Relaxed structures from a DFT study of Pt on Hf's site at the coherent twin boundary through the cations on (111) in HfN (Fm-3m)

They can include metastable forms and reference structures, such as a clean host or a free molecule. Learned potentials proposed many of the starting structures, and made any amorphous part.

A guest at one site (Hf125N126Pt), relaxed in r2SCAN:
252
Lattice="9.6 0 0 -4.8 8.3139 0 0 0 36.7369" pbc="T T T"
Hf 1.588 0.925 1.229
Hf 4.811 0.925 1.229
Hf 8 0.924 1.217
Hf -0.013 3.692 1.221
Hf 3.2 3.694 1.232
Hf 6.412 3.692 1.221
Hf -1.6 6.414 1.203
Hf 1.598 6.451 1.243
Hf 4.801 6.451 1.243
N 3.2 1.83 2.526
N 1.599 4.569 2.549
N 4.8 4.569 2.549
N -3.193 7.388 2.513
N -0.008 7.388 2.513
N 3.2 7.413 2.482
N 0.016 1.856 2.551
N 6.383 1.856 2.551
N -1.6 4.6 2.567
Hf -1.6 8.208 3.735
Hf 8 2.748 3.839
Hf 0.025 5.55 3.84
Hf 6.375 5.55 3.84
Hf 3.2 5.595 3.789
Hf 1.641 8.271 3.794
Hf 4.758 8.271 3.794
Hf 1.632 2.772 3.878
Hf 4.768 2.772 3.878
N 1.322 0.893 5.111
N 5.077 0.893 5.111
N 3.2 3.891 5.124
N 8 0.946 5.184
N 0.007 3.686 5.187
N 6.393 3.686 5.187
N -1.6 6.442 5.175
N 1.586 6.461 5.192
N 4.813 6.461 5.192
Pt 3.2 1.395 5.814
Hf 3.2 7.396 6.434
Hf -1.6 4.631 6.494
Hf 1.632 4.577 6.507
Hf 4.767 4.577 6.507
Hf -3.168 7.427 6.506
Hf -0.033 7.427 6.506
Hf 0.045 1.879 6.554
Hf 6.354 1.879 6.554
N 0.011 0.007 7.738
N 6.388 0.007 7.738
N -1.6 2.771 7.741
N -3.214 5.569 7.726
N 0.013 5.569 7.726
N 3.2 5.551 7.745
N 1.542 2.832 7.803
N 4.857 2.832 7.803
N -1.6 8.22 7.86
Hf 1.627 0.946 9.117
Hf 4.772 0.946 9.117
Hf 8 0.913 9.133
Hf 3.2 3.674 9.106
Hf 1.615 6.482 9.131
Hf 4.784 6.482 9.131
Hf -0.023 3.723 9.162
Hf 6.422 3.723 9.162
Hf -1.6 6.443 9.173
N 0.003 0.012 10.528
N 6.396 0.012 10.528
N -1.6 2.772 10.532
N 1.589 2.785 10.536
N 4.81 2.785 10.536
N 3.2 5.546 10.528
N 0.005 5.551 10.531
N 6.394 5.551 10.531
N -1.6 8.311 10.549
Hf -0.002 1.85 11.771
Hf 3.2 1.854 11.776
Hf 6.401 1.85 11.771
Hf -1.6 4.626 11.816
Hf 1.602 4.63 11.769
Hf 4.797 4.63 11.769
Hf -3.206 7.396 11.77
Hf 0.005 7.396 11.77
Hf 3.2 7.398 11.793
N 1.602 0.931 13.075
N 4.797 0.931 13.075
N 8 0.933 13.075
N 0.008 3.697 13.072
N 3.2 3.698 13.073
N 6.391 3.697 13.072
N -1.6 6.483 13.075
N 1.597 6.472 13.076
N 4.802 6.472 13.076
Hf 0.001 0.007 14.406
Hf 6.398 0.007 14.406
Hf -1.6 2.775 14.406
Hf 1.592 2.782 14.406
Hf 4.807 2.782 14.406
Hf -3.203 5.549 14.407
Hf 0.003 5.549 14.407
Hf 3.2 5.546 14.406
Hf -1.6 8.312 14.407
N 0 1.851 15.708
N 3.2 1.853 15.697
N 6.399 1.851 15.708
N -1.6 4.624 15.707
N 1.601 4.625 15.708
N 4.798 4.625 15.708
N -3.202 7.397 15.707
N 0.001 7.397 15.707
N 3.2 7.395 15.705
Hf 1.601 0.929 17.002
Hf 4.798 0.929 17.002
Hf 8 0.932 17.001
Hf 0.002 3.698 17.001
Hf 3.2 3.697 17.001
Hf 6.397 3.698 17.001
Hf -1.6 6.474 17.001
Hf 1.597 6.47 17
Hf 4.802 6.47 17
N -0.002 0.003 18.309
N 3.2 0.003 18.312
N 6.401 0.003 18.309
N -1.6 2.777 18.311
N 1.598 2.776 18.311
N 4.801 2.776 18.311
N -3.199 5.546 18.31
N -0.002 5.546 18.31
N 3.2 5.548 18.307
Hf 0 1.849 19.618
Hf 6.4 1.849 19.618
Hf 3.2 1.852 19.612
Hf -1.6 4.622 19.616
Hf 1.601 4.623 19.619
Hf 4.798 4.623 19.619
Hf -3.202 7.394 19.618
Hf 0.001 7.394 19.618
Hf 3.2 7.393 19.618
N 1.601 0.927 20.913
N 4.798 0.927 20.913
N 8 0.928 20.912
N 0 3.697 20.91
N 3.2 3.696 20.913
N 6.399 3.697 20.91
N -1.6 6.469 20.911
N 1.598 6.469 20.914
N 4.801 6.469 20.914
Hf 3.2 0.003 22.217
Hf 6.402 0.001 22.216
Hf 9.597 0.001 22.216
Hf -1.6 2.777 22.218
Hf 1.6 2.773 22.217
Hf 4.799 2.773 22.217
Hf -3.198 5.542 22.217
Hf -0.003 5.542 22.217
Hf 3.2 5.547 22.215
N 0.001 1.847 23.545
N 3.2 1.849 23.546
N 6.398 1.847 23.545
N -1.6 4.621 23.546
N 1.602 4.621 23.544
N 4.797 4.621 23.544
N -3.202 7.393 23.545
N 0.001 7.393 23.545
N 3.2 7.39 23.547
Hf 1.6 0.926 24.836
Hf 4.799 0.926 24.836
Hf 8 0.926 24.833
Hf -0.002 3.697 24.83
Hf 3.2 3.695 24.835
Hf 6.402 3.697 24.83
Hf -1.6 6.465 24.831
Hf 1.599 6.467 24.833
Hf 4.8 6.467 24.833
N -0.001 0 26.095
N 3.2 0 26.095
N 6.4 0 26.095
N -1.6 2.772 26.098
N 1.598 2.772 26.097
N 4.801 2.772 26.097
N -3.2 5.542 26.097
N -0.001 5.542 26.097
N 3.2 5.544 26.094
Hf -0.001 1.846 27.484
Hf 3.2 1.847 27.485
Hf 6.4 1.846 27.484
Hf -1.6 4.618 27.485
Hf 1.6 4.617 27.485
Hf 4.799 4.617 27.485
Hf -3.2 7.389 27.485
Hf -0.001 7.389 27.485
Hf 3.2 7.389 27.485
N 1.602 2.768 28.877
N 4.797 2.768 28.877
N 8 2.766 28.876
N 0.002 5.544 28.874
N 3.2 5.542 28.868
N 6.397 5.544 28.874
N -1.6 8.313 28.874
N 1.599 8.31 28.873
N 4.8 8.31 28.873
Hf 1.597 0.918 30.127
Hf 4.802 0.918 30.127
Hf 8 0.917 30.128
Hf -0.001 3.695 30.119
Hf 3.2 3.699 30.13
Hf 6.4 3.695 30.119
Hf -1.6 6.462 30.127
Hf 1.604 6.462 30.132
Hf 4.795 6.462 30.132
N 0.002 1.85 31.423
N 3.2 1.84 31.412
N 6.397 1.85 31.423
N -1.6 4.609 31.425
N 1.594 4.606 31.425
N 4.805 4.606 31.425
N -3.192 7.392 31.419
N -0.009 7.392 31.419
N 3.2 7.393 31.418
Hf 3.2 5.549 32.749
Hf 3.2 0.001 32.763
Hf 1.609 2.761 32.758
Hf 4.79 2.761 32.758
Hf 8 2.76 32.758
Hf 0.005 5.548 32.752
Hf 6.394 5.548 32.752
Hf 1.603 8.3 32.752
Hf 4.796 8.3 32.752
N -0.007 3.695 34.041
N 6.406 3.695 34.041
N 1.591 0.92 34.05
N 4.808 0.92 34.05
N 8 0.924 34.054
N 3.2 3.699 34.053
N -1.6 6.447 34.05
N 1.6 6.453 34.064
N 4.799 6.453 34.064
Hf 3.2 1.838 35.35
Hf -3.193 7.388 35.339
Hf -0.008 7.388 35.339
Hf 3.2 7.391 35.333
Hf 0.003 1.849 35.351
Hf 6.396 1.849 35.351
Hf -1.6 4.607 35.368
Hf 1.592 4.6 35.351
Hf 4.807 4.6 35.351
N 0.016 5.543 36.643
N 3.2 5.542 36.642
N 6.383 5.543 36.643
N 1.6 8.298 36.649
N 4.799 8.298 36.649
N 1.606 2.765 36.668
N 4.793 2.765 36.668
N 8 2.755 36.656
N -1.6 8.302 36.67

A guest at one site (Hf125N126Pt), relaxed in r2SCAN with forces of up to 0.11 eV/Å left:
252
Lattice="9.6 0 0 -4.8 8.3139 0 0 0 36.7369" pbc="T T T"
Hf 4.791 0.924 1.226
Hf 3.195 3.698 1.226
Hf 6.395 3.703 1.226
Hf -0.015 3.758 1.189
Hf -1.553 6.439 1.179
Hf 1.538 6.447 1.189
Hf 1.569 0.924 1.273
Hf 8.01 0.918 1.282
Hf 4.784 6.493 1.273
N -3.126 7.347 2.394
N -0.02 1.925 2.454
N 6.384 1.856 2.54
N 1.614 4.61 2.533
N 3.123 7.368 2.454
N 3.193 1.848 2.551
N -1.637 4.616 2.554
N 4.796 4.625 2.551
N -0.016 7.423 2.554
Hf -1.569 2.728 3.821
Hf 1.537 2.758 3.797
Hf -0.003 5.544 3.822
Hf -3.202 5.59 3.822
Hf 3.18 5.603 3.797
Hf -1.642 8.292 3.822
Hf 1.653 8.308 3.821
Hf 4.796 2.774 3.85
Pt -4.442 8.107 4.503
N 4.795 0.933 5.171
N 7.831 1.021 5.202
N 1.779 1.119 5.21
N 0.001 3.683 5.169
N 3.202 3.694 5.168
N 6.39 3.694 5.171
N 4.721 6.213 5.21
N -1.606 6.47 5.188
N 1.611 6.471 5.169
Hf -0.011 1.829 6.453
Hf -1.589 4.606 6.454
Hf 1.6 4.619 6.464
Hf 0.016 7.387 6.454
Hf 3.21 7.409 6.453
Hf 3.218 1.861 6.555
Hf 6.386 1.856 6.553
Hf 4.797 4.597 6.555
Hf -3.136 7.353 6.599
N -1.577 2.759 7.725
N 1.582 2.769 7.727
N -3.187 5.534 7.745
N 0.007 5.538 7.726
N 3.193 5.559 7.727
N -1.586 8.307 7.745
N 1.622 8.3 7.725
N 4.796 2.773 7.76
N -4.795 8.311 7.751
Hf 1.599 0.928 9.135
Hf 4.805 0.909 9.133
Hf 8.01 0.918 9.129
Hf 0.005 3.695 9.124
Hf 3.193 3.699 9.138
Hf 6.415 3.698 9.133
Hf -1.574 6.451 9.143
Hf 1.603 6.462 9.124
Hf 4.796 6.465 9.135
N 3.201 0.001 10.522
N 6.405 0.003 10.517
N 1.606 2.766 10.52
N 4.805 2.769 10.521
N 8 2.765 10.517
N 0.005 5.539 10.517
N 3.207 5.54 10.52
N 6.399 5.541 10.522
N -4.793 8.31 10.523
Hf 0.002 1.848 11.79
Hf 3.205 1.845 11.799
Hf 6.404 1.845 11.796
Hf -1.595 4.615 11.796
Hf 1.6 4.618 11.785
Hf 4.804 4.615 11.799
Hf -3.194 7.387 11.79
Hf 0.006 7.387 11.796
Hf 3.2 7.388 11.79
N 1.601 0.92 13.074
N 4.802 0.919 13.072
N 8.007 0.92 13.074
N 0.006 3.692 13.076
N 3.199 3.696 13.073
N 6.404 3.695 13.072
N -1.599 6.465 13.075
N 1.606 6.463 13.076
N 4.803 6.467 13.074
Hf 6.401 0.002 14.399
Hf 1.603 2.77 14.4
Hf 4.805 2.768 14.397
Hf 7.999 2.769 14.399
Hf -3.198 5.54 14.401
Hf 0.003 5.541 14.398
Hf 3.203 5.54 14.4
Hf -4.797 8.312 14.403
Hf -1.597 8.313 14.401
N 0.002 1.849 15.706
N 3.202 1.847 15.708
N 6.402 1.846 15.712
N -1.596 4.618 15.708
N 1.601 4.618 15.708
N 4.801 4.617 15.708
N -3.197 7.388 15.708
N 0.003 7.387 15.708
N 3.2 7.388 15.706
Hf 1.6 0.921 17.004
Hf 4.801 0.923 17.003
Hf 8.004 0.921 17.003
Hf 0.002 3.693 17.005
Hf 3.202 3.694 17.004
Hf 6.401 3.695 17.003
Hf -1.6 6.466 17.005
Hf 1.602 6.466 17.005
Hf 4.802 6.467 17.004
N 0.001 0 18.313
N 3.202 0 18.311
N 6.4 0.001 18.31
N 1.602 2.77 18.31
N 4.802 2.77 18.31
N 7.999 2.77 18.31
N -3.2 5.541 18.311
N 0.001 5.542 18.307
N 3.202 5.542 18.31
Hf 0 1.849 19.616
Hf 3.201 1.848 19.616
Hf 6.4 1.847 19.617
Hf -1.597 4.619 19.616
Hf 1.598 4.62 19.616
Hf 4.8 4.618 19.616
Hf -3.199 7.389 19.616
Hf 0.001 7.387 19.616
Hf 3.199 7.389 19.616
N 1.599 0.922 20.911
N 4.799 0.923 20.91
N 8.002 0.923 20.911
N 0 3.694 20.915
N 3.199 3.695 20.911
N 6.4 3.696 20.91
N -1.602 6.467 20.914
N 1.601 6.467 20.915
N 4.8 6.468 20.911
Hf -0.001 0.001 22.222
Hf 3.201 0.002 22.219
Hf 6.399 0.003 22.219
Hf 1.601 2.77 22.219
Hf 4.799 2.772 22.22
Hf 7.997 2.771 22.219
Hf -0.002 5.543 22.216
Hf 3.201 5.542 22.219
Hf 6.398 5.541 22.219
N -0.001 1.85 23.545
N 3.197 1.848 23.546
N 6.4 1.847 23.547
N -1.599 4.62 23.545
N 1.597 4.62 23.544
N 4.798 4.62 23.546
N -3.2 7.39 23.544
N -0.001 7.389 23.545
N 3.197 7.39 23.545
Hf 1.599 0.924 24.832
Hf 4.798 0.926 24.83
Hf 7.998 0.925 24.832
Hf -0.002 3.696 24.832
Hf 3.2 3.695 24.831
Hf 6.397 3.696 24.83
Hf -1.602 6.467 24.832
Hf 1.598 6.467 24.832
Hf 4.799 6.467 24.832
N 3.197 0.001 26.097
N 6.398 0.001 26.096
N 9.598 0.001 26.095
N 1.597 2.773 26.096
N 4.798 2.772 26.098
N 7.998 2.772 26.096
N -0.002 5.544 26.097
N 3.197 5.544 26.096
N 6.398 5.544 26.097
Hf -0.003 1.849 27.485
Hf 3.197 1.849 27.485
Hf 6.396 1.85 27.485
Hf -1.604 4.62 27.485
Hf 1.598 4.62 27.485
Hf 4.797 4.62 27.485
Hf -3.203 7.392 27.485
Hf -0.003 7.393 27.485
Hf 3.197 7.392 27.485
N 3.194 0.004 28.875
N 6.398 0.004 28.875
N 9.596 0.002 28.871
N 1.597 2.771 28.876
N 4.796 2.773 28.877
N 7.995 2.771 28.875
N -0.004 5.545 28.875
N 3.198 5.545 28.876
N 6.394 5.545 28.875
Hf 1.594 0.926 30.127
Hf 4.795 0.924 30.127
Hf 7.997 0.925 30.127
Hf -0.006 3.699 30.12
Hf 3.195 3.698 30.126
Hf 6.397 3.699 30.127
Hf -1.602 6.468 30.121
Hf 1.593 6.469 30.12
Hf 4.795 6.471 30.127
N -0.005 1.854 31.419
N 3.198 1.853 31.417
N 6.392 1.852 31.417
N -1.608 4.62 31.421
N 1.598 4.62 31.421
N 4.794 4.618 31.417
N -3.202 7.391 31.419
N -0.005 7.396 31.421
N 3.192 7.391 31.419
Hf -0.006 5.546 32.74
Hf 3.19 0.009 32.754
Hf 6.4 0.007 32.755
Hf 9.593 0.004 32.761
Hf 1.596 2.766 32.755
Hf 4.793 2.775 32.754
Hf 7.994 2.767 32.755
Hf 3.202 5.548 32.755
Hf 6.387 5.546 32.754
N 4.794 0.924 34.045
N -0.006 3.699 34.046
N 3.19 3.7 34.047
N 6.397 3.7 34.045
N -1.607 6.47 34.044
N 1.594 6.469 34.046
N 1.596 0.928 34.061
N 7.99 0.93 34.062
N 4.794 6.468 34.061
Hf -0.008 1.852 35.341
Hf 3.201 1.855 35.349
Hf -1.607 4.622 35.34
Hf 1.594 4.622 35.343
Hf 4.794 4.614 35.349
Hf -3.206 7.393 35.344
Hf -0.006 7.394 35.34
Hf 3.192 7.395 35.341
Hf 6.383 1.857 35.353
N -0.006 5.546 36.578
N 3.179 0.008 36.662
N 6.408 0.007 36.659
N 9.591 0.005 36.663
N 1.585 2.761 36.662
N 4.793 2.775 36.669
N 7.998 2.76 36.659
N 3.201 5.56 36.662
N 6.382 5.557 36.662

A guest at one site (Hf125N126Pt), relaxed in r2SCAN:
252
Lattice="9.6 0 0 -4.8 8.3139 0 0 0 36.7369" pbc="T T T"
Pt 1.6 0.482 0.599
Hf 1.6 6.477 1.221
Hf 4.758 0.959 1.305
Hf 8.042 0.959 1.305
Hf 0.028 3.651 1.27
Hf 3.172 3.651 1.27
Hf 6.4 3.704 1.269
Hf -1.632 6.499 1.271
Hf 4.832 6.499 1.271
N 6.4 1.84 2.543
N -1.581 4.648 2.523
N 4.781 4.648 2.523
N -0.001 7.392 2.546
N 3.201 7.392 2.546
N -0.056 1.909 2.639
N 3.257 1.909 2.639
N 1.6 4.639 2.555
N -3.2 7.305 2.711
Hf 0.021 0.037 3.814
Hf 3.179 0.037 3.814
Hf 1.6 2.749 3.809
Hf 6.4 0.008 3.863
Hf 4.861 2.823 3.899
Hf 7.94 2.823 3.899
Hf 6.4 5.47 3.902
Hf -0.007 5.552 3.862
Hf 3.207 5.552 3.862
N 1.6 0.934 5.192
N 4.776 0.924 5.189
N 8.024 0.924 5.189
N 0.017 3.691 5.19
N 3.183 3.691 5.19
N -1.602 6.495 5.189
N 1.6 6.476 5.184
N 4.802 6.495 5.189
N 6.4 3.708 5.278
Hf -0.003 1.86 6.497
Hf 3.203 1.86 6.497
Hf 6.4 1.865 6.481
Hf -1.608 4.62 6.492
Hf 1.6 4.642 6.488
Hf 4.808 4.62 6.492
Hf -3.2 7.396 6.493
Hf 0.013 7.391 6.495
Hf 3.188 7.391 6.495
N 0 0.008 7.734
N 3.201 0.008 7.734
N 6.4 0.011 7.744
N 1.6 2.779 7.735
N -0.002 5.549 7.744
N 3.202 5.549 7.744
N -3.2 5.552 7.75
N -1.599 2.776 7.752
N 4.799 2.776 7.752
Hf 1.6 0.929 9.131
Hf 4.8 0.928 9.13
Hf 8 0.928 9.13
Hf 0.003 3.701 9.131
Hf 3.197 3.701 9.131
Hf 6.4 3.701 9.141
Hf -1.6 6.474 9.131
Hf 1.6 6.471 9.135
Hf 4.8 6.474 9.131
N -0.001 0.004 10.519
N 3.201 0.004 10.519
N 6.4 0.005 10.521
N -1.598 2.775 10.524
N 1.6 2.777 10.52
N 4.798 2.775 10.524
N -3.2 5.55 10.523
N 0.001 5.548 10.521
N 3.199 5.548 10.521
Hf 0.001 1.85 11.782
Hf 3.2 1.85 11.782
Hf 6.4 1.85 11.784
Hf -1.599 4.623 11.783
Hf 1.6 4.624 11.791
Hf 4.799 4.623 11.783
Hf -3.2 7.395 11.786
Hf 0.001 7.394 11.789
Hf 3.199 7.394 11.789
N 1.6 0.928 13.07
N 4.801 0.93 13.072
N 8 0.93 13.072
N -0.002 3.697 13.072
N 3.203 3.697 13.072
N 6.4 3.698 13.071
N -1.601 6.467 13.071
N 1.6 6.469 13.072
N 4.801 6.467 13.071
Hf 0 0.002 14.397
Hf 3.2 0.002 14.397
Hf 6.4 -0.001 14.398
Hf -1.599 2.773 14.399
Hf 1.6 2.773 14.397
Hf 4.799 2.773 14.399
Hf -3.2 5.546 14.399
Hf 0.001 5.547 14.399
Hf 3.199 5.547 14.399
N 0 1.849 15.705
N 3.2 1.849 15.705
N 6.4 1.85 15.702
N -1.6 4.62 15.703
N 1.6 4.619 15.705
N 4.8 4.62 15.703
N -3.2 7.392 15.705
N -0.001 7.392 15.706
N 3.201 7.392 15.706
Hf 1.6 0.924 17
Hf 4.801 0.925 17
Hf 7.999 0.925 17
Hf -0.001 3.697 17.001
Hf 3.201 3.697 17.001
Hf 6.4 3.696 17
Hf -1.599 6.465 17
Hf 1.6 6.467 16.999
Hf 4.8 6.465 17
N 0 0 18.304
N 3.2 0 18.304
N -1.6 2.771 18.306
N 1.6 2.771 18.305
N 4.8 2.771 18.306
N -3.2 5.543 18.307
N 0.001 5.543 18.308
N 3.199 5.543 18.308
N 1.6 8.313 18.307
Hf 0.001 1.847 19.613
Hf 3.199 1.847 19.613
Hf 6.4 1.848 19.612
Hf -1.601 4.617 19.612
Hf 1.6 4.616 19.612
Hf 4.801 4.617 19.612
Hf -3.2 7.391 19.612
Hf -0.001 7.391 19.613
Hf 3.201 7.391 19.613
N 1.6 0.922 20.909
N 4.801 0.922 20.908
N 7.999 0.922 20.908
N 0 3.695 20.909
N 3.2 3.695 20.909
N 6.4 3.694 20.909
N -1.599 6.464 20.909
N 1.6 6.465 20.909
N 4.8 6.464 20.909
Hf 1.6 2.768 22.213
Hf 4.8 2.768 22.213
Hf 8 2.768 22.213
Hf -3.2 5.541 22.214
Hf 0 5.54 22.215
Hf 3.2 5.54 22.215
Hf -4.799 8.312 22.214
Hf -1.6 8.312 22.214
Hf 1.6 8.312 22.215
N -0.001 1.846 23.54
N 3.201 1.846 23.54
N 6.4 1.845 23.54
N -1.6 4.615 23.54
N 1.6 4.615 23.541
N 4.8 4.615 23.54
N -3.2 7.386 23.54
N 0 7.386 23.541
N 3.2 7.386 23.541
Hf 1.6 0.92 24.824
Hf 4.801 0.92 24.828
Hf 8 0.92 24.828
Hf -0.001 3.691 24.83
Hf 3.201 3.691 24.83
Hf 6.4 3.69 24.829
Hf -1.6 6.463 24.828
Hf 1.6 6.463 24.829
Hf 4.801 6.463 24.828
N 1.6 2.766 26.091
N 4.799 2.766 26.089
N 8.002 2.766 26.089
N -3.2 5.541 26.09
N 0.001 5.539 26.09
N 3.2 5.539 26.09
N -1.601 8.309 26.092
N 1.6 8.308 26.091
N 4.801 8.309 26.092
Hf 0.001 1.841 27.479
Hf 3.199 1.841 27.479
Hf 6.4 1.842 27.481
Hf -1.601 4.612 27.479
Hf 1.6 4.613 27.482
Hf 4.801 4.612 27.479
Hf -3.2 7.386 27.48
Hf 0 7.384 27.48
Hf 3.2 7.384 27.48
N 1.6 2.769 28.871
N 4.804 2.767 28.862
N 7.996 2.767 28.862
N 0.001 5.533 28.871
N 3.2 5.533 28.871
N 6.4 5.53 28.865
N -1.597 8.306 28.872
N 1.6 8.309 28.869
N 4.797 8.306 28.872
Hf 1.6 0.918 30.115
Hf 4.802 0.927 30.125
Hf 7.999 0.927 30.125
Hf -0.01 3.68 30.121
Hf 3.21 3.68 30.121
Hf 6.4 3.685 30.149
Hf -1.604 6.453 30.113
Hf 1.6 6.464 30.109
Hf 4.804 6.453 30.113
N 0.008 1.839 31.423
N 3.192 1.839 31.423
N 6.4 1.829 31.414
N -1.581 4.617 31.404
N 1.6 4.614 31.404
N 4.782 4.617 31.404
N -3.2 7.384 31.421
N 0 7.375 31.404
N 3.2 7.375 31.404
Hf 6.4 0.002 32.742
Hf 4.813 2.768 32.743
Hf 7.987 2.768 32.743
Hf 6.4 5.495 32.725
Hf 1.6 2.764 32.756
Hf -0.005 5.529 32.759
Hf 3.205 5.529 32.759
Hf -1.586 8.312 32.75
Hf 4.786 8.312 32.75
N 1.6 0.909 34.044
N -1.606 6.459 34.041
N 1.6 6.479 34.005
N 4.806 6.459 34.041
N 4.781 0.932 34.071
N 8.019 0.932 34.071
N 0 3.654 34.066
N 3.2 3.654 34.066
N 6.4 3.683 34.084
Hf -3.2 7.298 35.243
Hf 1.6 4.662 35.298
Hf 0.04 7.355 35.297
Hf 3.16 7.355 35.297
Hf 6.4 1.826 35.354
Hf 0.025 1.852 35.386
Hf 3.175 1.852 35.386
Hf -1.579 4.617 35.361
Hf 4.779 4.617 35.361
N 1.6 2.948 36.637
N -1.336 8.275 36.623
N 4.536 8.275 36.623
N 6.4 0.014 36.687
N -1.599 2.768 36.678
N 4.799 2.768 36.678
N -0.009 5.543 36.693
N 3.209 5.543 36.693
N 6.4 5.524 36.664
